- 2H-aluminum nitride, complex of a S-on-N substitution and a missing N atom, charge -1, spin 1/2, about C1 symmetry, nucleus: Al with 2 N at 1.97 to 2.00 Å, 1 S at 2.33 Å and 1 Al at 2.45 Å, 2.81 Å from the atom with the most spin: r2SCAN on HSE06 geometries (remark: the isotropic part lacks core polarization) isotropic ²⁷Al hyperfine coupling a -40.4 MHz, axial ²⁷Al hyperfine coupling b (A∥ = a + 2b) 12.4 MHz